First-principles data

DFT (r2SCAN) gives Nb3SbC (space group Cmcm) a density of states within about 0.2 eV of the Fermi level of 0.522 states/eV per atom.
HLE17 gives LaFCl2 (space group P63/mmc) (+0.8% biaxial strain in the (0001) plane) (remark: doubtful) a theoretical band gap of 2.1 eV.
hybrid DFT (HSE06) predicts that In3Se (space group Imm2) has a volume of 27 Å³/atom.
PBEsol+D3(BJ) predicts that CdBi2S4 (space group R-3m) (-0.75% strain applied along the [1-100] axis) has a volume of 23 Å³/atom.
DFT (r2SCAN) predicts that RuIrNi3Al5 (space group P4mm) has a density of 8.078 g/cm³, a mean distance to the nearest neighbour of 2.515 Å, a lattice constant a of 2.942 Å, a lattice constant c of 14.35 Å and a mean distance from the Ir site to its 14 nearest neighbours of 2.744 Å.
WC predicts that ZnMoN2 (space group P63mc) has a density of states within about 0.2 eV of the Fermi level of 0.036 states/eV per atom.
DFT (r2SCAN) gives thoreaulite (Ta2SnO6) (remark: doubtful) an electron effective mass of 1.66 m_e.
MACE-MPA-0 (machine-learned potential) gives Zn2GeAs3 (space group Cm) a volume of 24 Å³/atom.
DFT (PBEsol) gives Mo3Pt3Co2 (space group Pmm2) a lattice constant a of 2.689 Å, a lattice constant b of 4.432 Å, a lattice constant c of 9.399 Å, a density of 14.69 g/cm³, a mean distance to the nearest neighbour of 2.608 Å and a shortest distance from Mo to its first shell of neighbours of 2.509 Å.
PET-OMAD-S (machine-learned potential) predicts that Sr2SnSb2 (space group Immm) has a volume of 31 Å³/atom.
vdW-DF-cx predicts that N (nitrogen) (space group Immm) (pressure: 4.5 GPa) has an electron effective mass of 1.37 m_e.
DFT-LDA gives TaZr4W5 (space group P4/mmm) a density of states within about 0.2 eV of the Fermi level of 1.422 states/eV per atom.
N12-SX gives CaSnO3 (calcium tin oxide) (space group P4/mbm) an onset of strong absorption (10 per μm) of 5.308 eV, a reflectance at 589 nm of 9.430 %, a refractive index at 589 nm of 1.886, an extinction coefficient at 589 nm of 0.000, a refractive index at 193 nm of 2.194 and an extinction coefficient at 193 nm of 0.296.
PET-OMat-S (machine-learned potential) gives TaPdHg2 (space group P4/mmm) an elastic constant C44 of 59.60 GPa, a Poisson's ratio (Hill average) of 0.383, a longitudinal speed of sound in a polycrystal of 3.358 km/s, a transverse speed of sound in a polycrystal of 1.462 km/s and an elastic Debye temperature of 184.4 K.
DFT (PBEsol) predicts that ScGaMgO4 (space group R3m) (remark: doubtful) has a hole mass (harmonic mean over directions) of 1.458 m_e.
DFT (PBEsol) predicts that Ti6CrCo5 (space group Cmmm) has a volume of 13 Å³/atom.
DFT (r2SCAN) predicts that Ti6Co5Ir (space group Immm) has a formation energy of -0.5 eV/atom.
PET-OMat-S (machine-learned potential) gives InAl3N3As (space group Cm) a shear modulus (Hill average) of 27.85 GPa, a Young's modulus (Hill average) of 72.56 GPa, a Poisson's ratio (Hill average) of 0.302, a longitudinal speed of sound in a polycrystal of 5.069 km/s, a transverse speed of sound in a polycrystal of 2.697 km/s and an elastic Debye temperature of 349.3 K.
DFT (PBEsol) predicts that Ti2Nb2Ge3 (space group R-3m) has a formation energy of -0.3 eV/atom.
DFT (PBEsol) predicts that LiZrNO (space group Pmmn) has a lowest optical phonon at the zone centre (negative if imaginary) of 124.8 cm⁻¹.
r2SCAN+rVV10 gives ZrTaSnSe6 (space group Cm) a density of states within about 0.2 eV of the Fermi level of 0.238 states/eV per atom, a shear modulus (Hill average) of 22.71 GPa, a Young's modulus (Hill average) of 55.85 GPa and a Poisson's ratio (Hill average) of 0.230.
DFT (PBEsol) gives Cr3W6Re2 (space group C2/m) a volume of 14 Å³/atom.
DFT (r2SCAN) gives TiCoGe (space group P-62m) (at 10 GPa) a volume of 13 Å³/atom.
DD-RSH-CAM gives zinc-blende beryllium sulphide (ε_biax = +1.5% in the (111) plane, all other strains zero) a theoretical band gap of 4.6 eV. Experimentally, unstrained BeS (F-43m) has a band gap of 5.5 eV.